Simulation summary

compound & space group & case & functional & remark & result & experiment \\
\hline
chromium selenide (Cr$_5$Se$_4$) & I4/m, #87 & - & LAK & doubtful: the average over energy may be far from the value at the Fermi level itself, and can even change the other way & density of electronic states g(E) within roughly 0.2 eV on either side of the Fermi level 0.361 states/eV per atom & - \\
SbAl4N2As3 & I-4m2 & - & SCAN & doubtful & density of electronic states g(E) within roughly 0.2 eV on either side of the Fermi level 0.297 states/eV per atom & - \\
Sr$_2$TaNO$_3$ & Immm, #71 & biaxially strained by +3% in the (001) plane, cell otherwise fixed & DFT-PBEsol & doubtful: two programs disagree under PBEsol & E$_{strained}$ − E$_{unstrained}$ 26.49 meV/atom & - \\
calcium manganese oxide (Ca$_5$Mn$_5$O$_{13}$) & P4/m, #83 & - & DFT-PBEsol & not the ground state & density of electronic states g(E) within roughly 0.4 eV on either side of the Fermi level 0.136 states/eV per atom; spin polarisation in the vicinity of the Fermi level 26.70 %; largest atomic spin magnetic moment 3.126 μ_B & - \\
Zr$_2$Nb$_2$Ta$_4$SiGe$_3$ & I4mm, #107 & uniaxial strain ∥ [001]: +1.6% & PET-OMAD-S (machine-learned potential) & - & V/N 17.6 Å^3/atom & - \\
Y$_3$Au$_2$Cu$_3$ intermetallic & P$\bar{6}$2m, #189 & - & DFT (r2SCAN) & - & mass density 8.632 g/cm3; ⟨d$_{NN}$⟩ 2.772 angstrom; cell parameter a 6.868 angstrom; lattice constant c 4.008 angstrom; average Cu-site bond length (12 nearest neighbors) 3.132 angstrom & - \\
Cd3HgTe4 & Fmm2 & +1.5% uniaxial strain along [110], other dimensions held & evGW0@r2SCAN & - & theoretical minimum vertical band gap 1.017 eV & Cd0.75Hg0.25Te (alloy, F-43m): optical gap 1.03 eV (film, electrodeposited, annealed at 300 C, optical absorption) \\
CoPtAgAl$_3$ intermetallic & I4/mmm, #139 & with the lattice vectors of CoNiAgAl$_3$ & hybrid DFT (HSE06) & - & density of electronic states g(E) within roughly 0.4 eV on either side of the Fermi level 0.164 states/eV per atom; spin polarisation in the vicinity of the Fermi level 17.05 %; largest atomic spin magnetic moment 1.490 μ_B & - \\